Within r²SCAN, the (1 1 0) facet of In1 Pd5 Y12 (No. 71) is found to have a surface energy of 1.14 J/m2. Within r²SCAN, the (1 1 0) facet of tausonite (SrTiO$_3$) (another cut) (remark: may be polar) is found to have a surface energy of 3.70 J/m2. The (111) surface of Y7MoNi8Bi8 (F-43m) was studied in r²SCAN, where its surface energy equals 1.12 J/m2. The (21$\bar{3}$1) facet of Ba2 Ge7 Pd12 (No. 174) was studied in r²SCAN, where its surface energy equals 0.96 J/m2. Within r²SCAN, the (100) surface of Mg2HgSe3 (Cmc21) is found to have a surface energy of 0.33 J/m2. Within r²SCAN, the (21$\bar{3}$1) facet of Hf1 Si1 W1 (No. 189) is found to have a surface energy of 2.68 J/m2. Within r2SCAN+rVV10, the (1 1 1) facet of eta-carbide-type Ti$_3$Zn$_3$O is found to have a surface energy of 2.05 J/m2. The (1 5 0) facet of Ag1 Mg4 Sr1 (No. 63) was studied in r²SCAN, where its surface energy equals 0.62 J/m2. Within r²SCAN, the (2 0 1) facet of As2 Gd1 Pd3 (No. 12) is found to have a surface energy of 1.05 J/m2. The (332) surface of Zr4PtGa (P4/mcc) was studied in r²SCAN, where its surface energy equals 1.82 J/m2. The (101) surface of defect chalcopyrite HgGa2Te4 (I-4) was studied in r2SCAN+rVV10, where its surface energy equals 0.44 J/m2. The (1 2 1) facet of Sc5 Si4 (No. 62) was studied in r²SCAN, where its surface energy equals 1.49 J/m2. Within r²SCAN, the (0 1 3) facet of Rh2 Si1 (No. 62) is found to have a surface energy of 2.09 J/m2. Within r²SCAN, the (1 1 2) facet of Co1 Sn2 (No. 12) is found to have a surface energy of 0.95 J/m2. The (1 0 0) facet of Ag6 Hg1 In1 (No. 38) was studied in r²SCAN, where its surface energy equals 0.75 J/m2. The (1 1 0) facet of Al1 Mg2 Tm3 (No. 123) was studied in r²SCAN, where its surface energy equals 1.14 J/m2. The (0 1 2) facet of Nb2 Ni1 P1 (No. 11) (no spin) was studied in r²SCAN, where its surface energy equals 2.15 J/m2. The (21$\bar{3}$0) facet of Be3 Ti2 Zn1 (No. 194) was studied in r²SCAN, where its surface energy equals 2.45 J/m2. The (0001) facet of H2 Mg4 Ni1 O6 (No. 166) was studied in r2SCAN+U+rVV10, where its surface energy equals 0.32 J/m2. The (1 1 2) facet of Cu3 Pd2 Pr1 (No. 44) was studied in r²SCAN, where its surface energy equals 1.44 J/m2. Within r²SCAN, the (0 1 0) facet of Mn1 Ni5 (No. 65) is found to have a surface energy of 2.54 J/m2. Within r2SCAN+U+rVV10, the (0 1 0) facet of Lu1 O4 W1 (No. 13) is found to have a surface energy of 1.20 J/m2. Within r²SCAN, the (0001) surface of Ti3C2Sb (P63/mmc) is found to have a surface energy of 0.91 J/m2. The (210) surface of GaNb3O9 (Pmc21) was studied in r²SCAN, where its surface energy equals 0.82 J/m2.